Calculated properties

## step from cyclo[C(CHCH)CH(O)CHCHCHCH]* and O* (initial state) to cyclo[C(CHC)CH(O)CHCHCHCH]* and OH* (final state) on the Ru(10-15) facet
r²SCAN+rVV10//rev-vdW-DF2 results
remark: the same calculation in rev-vdW-DF2 missed its lab check
activation energy E_a (reference: reactants adsorbed separately): 1.43 eV

## elementary step CH3OH* + Br* → CH3O* + HBr* on Mo(111)
optB88-vdW//rev-vdW-DF2 results
remark: the same calculation in rev-vdW-DF2 missed its lab check
activation energy E_a (reference: reactants adsorbed separately): 1.46 eV